Calculated properties

With r2SCAN+rVV10, we obtain for MgCo2In (Fm-3m) an E_form of 0.20 eV/atom. Calculations on fergusonite LuNbO4 (C2/c) with r2SCAN yield an E_form of -3.43 eV/atom. With HSE06, we obtain for Mg2AgHg3 (R-3m) an E_form of -0.04 eV/atom. Calculations on TaPd5 (Cmmm) with WC yield an E_form of -0.42 eV/atom. Calculations on In4PTe3 (Pm-3m) with HSE06 (remark: doubtful: it includes the strain energy of another functional's geometry) yield an E_form of -0.18 eV/atom. Calculations on Ba2BN2Br (R-3m) with LDA yield an E_form of -1.79 eV/atom. Calculations on In3TePS (P3m1) with SevenNet-l3i5 (machine-learned potential) yield an E_form of -0.28 eV/atom. Calculations on GaAsTe2 (R-3m) with MS2 yield an E_form of -0.07 eV/atom. Calculations on MoV2 (Fd-3m) with PET-OMAD-S (machine-learned potential) yield an E_form of 0.00 eV/atom. Calculations on PbGeSi4 (Cm) with r2SCAN+rVV10 (remark: doubtful: it includes the strain energy of another functional's geometry) yield an E_form of 0.17 eV/atom. With LDA, we obtain for Cs4GaI5 (I4) (remark: doubtful: it includes the strain energy of another functional's geometry) an E_form of -1.52 eV/atom. Calculations on HfPtNiAl (F-43m) with RPA@r2SCAN yield an E_form of -0.83 eV/atom. With SevenNet-0 (machine-learned potential), we obtain for HfCu2Si2 (I4/mmm) an E_form of -0.43 eV/atom. With r2SCAN, we obtain for Cd3PI3 (Pm) an E_form of -0.65 eV/atom. Calculations on CuZrGe (I4/mmm) with r2SCAN+SOC yield an E_form of -0.65 eV/atom. With r2SCAN, we obtain for HfCuPd3Zn (R3m) an E_form of -0.40 eV/atom. With MACE-MPA-0 (machine-learned potential), we obtain for BaTaO3 (P4/mmm) an E_form of -3.00 eV/atom. With WC, we obtain for Zr4NiCo (I422) (remark: doubtful: it includes the strain energy of another functional's geometry) an E_form of -0.32 eV/atom. With HSE06, we obtain for Ti4ZrN4 (I4/m) an E_form of -1.70 eV/atom. With rev-vdW-DF2, we obtain for Ta3RuN4 (P-6m2) an E_form of -0.78 eV/atom. Calculations on CdHg3STe3 (R3m) with r2SCAN yield an E_form of -0.29 eV/atom. With HSE06, we obtain for Y3Fe2Cd (P4/mmm) (remark: doubtful) an E_form of -0.12 eV/atom. Calculations on Sr2Ni4Si3Ge (Amm2) with PBEsol yield an E_form of -0.60 eV/atom. Calculations on Rb2LiBi (Cmcm) with PBEsol yield an E_form of -0.42 eV/atom. Calculations on Cu3Ag (I4/mmm) with PBEsol yield an E_form of 0.08 eV/atom. Calculations on MgHg3O4 (I4/mmm) with LDA yield an E_form of -1.21 eV/atom. With MACE-MPA-0 (machine-learned potential), we obtain for Co2RuAl3 (P4/mmm) an E_form of -0.62 eV/atom. With LDA, we obtain for RhPt2Zn (P4/mmm) an E_form of -0.26 eV/atom. With r2SCAN, we obtain for RbNa2P (Pmmn) an E_form of -0.40 eV/atom. With optPBE-vdW, we obtain for Cu4SiGeTe6 (Cm) an E_form of -0.07 eV/atom. With SevenNet-l3i5 (machine-learned potential), we obtain for ZnInAlSeTe3 (P1) an E_form of -0.50 eV/atom. With r2SCAN+SOC, we obtain for NbRhCu4 (F-43m) an E_form of -0.15 eV/atom.